Calculations on lutetium at the hafnium position complexed with scandium at the hafnium position in monoclinic HfO2 with PBE0 yield a binding energy Eb ((Lu_Hf-Sc_Hf)× formed from Lu_Hf× + Sc_Hf×, positive if bound) of 0.67 eV and a binding energy Eb ((Lu_Hf-Sc_Hf)′′ formed from Lu_Hf′ + Sc_Hf′, positive if bound) of -0.17 eV.